Calculations on ordered InP0.5As0.5 (space group P3m1) (+1% biaxial strain in the (0001) plane) with r²SCAN yield a lowest zone-center optical phonon frequency (negative if imaginary) of 30.93 cm⁻¹.
With GGA-PBEsol, we obtain for MnNiPI (space group P3m1) a net spin moment of 0.76 μB per atom.
With HSE06@PBE, we obtain for an atomically thin sheet of Hf3Se5Te (+0.8% uniaxial strain along a shortest lattice vector) a theoretical Eg^dir of 2.151 eV.
Calculations on Al5P2As3 (space group R3m) (-0.5% biaxial strain in the (0001) plane) with r²SCAN yield a hole conductivity effective mass (directional harmonic mean) of 0.319 m0.
With GGA-PBE, we obtain for TiNbAl4 (space group Amm2) a density of 4.281 g/cm3, a mean NN distance of 2.723 Å, a lattice parameter a of 3.982 Å, a unit-cell parameter b of 3.934 Å, a c lattice constant of 12.32 Å and an average distance from the Nb site to its 12 nearest neighbors of 2.858 Å.
Calculations on HgGaSSe (space group P-6m2) with rVV10 yield a volume per atom of 27.7 Å³ per atom.
With GGA-PBEsol, we obtain for Fe3Co5 (space group Amm2) (-2.4% biaxial strain in the (001) plane) a largest single-site spin moment (m_max) of 2.359 μB and a mean in-plane stress σ∥ (positive = tensile) of -5.525 GPa.
Calculations on Sr6PbSnO2 (space group P4/mmm) (-2% uniaxial strain along [100]) with GGA-PBE yield a theoretical bandgap energy of 0.00 eV.
With WC, we obtain for ordered Mg0.5Zn0.5Se0.5Te0.5 (space group Pmm2) (+0.5% biaxial strain in the (001) plane) a lowest zone-center optical phonon frequency (negative if imaginary) of 51.44 cm⁻¹.
Calculations on tetragonal SrZrO3 (space group I4/mcm) (-1% uniaxial strain along [110]) with PBE0@PBE yield a theoretical Eg^dir of 6.291 eV.
With SevenNet-0 (machine-learned potential), we obtain for LuSbAs (space group C2) a volume per atom of 24.3 Å³ per atom.
With GGA-PBE, we obtain for CrSi3P3 (space group P21) a formation energy from the elements of -0.14 eV/atom.